Computed values

Compound & Space group & Functional & Largest atomic spin magnetic moment [Bohr magnetons] \\
\hline
NdH₂O₂Cl & P2₁/m & PBEsol+U & 2.886 \\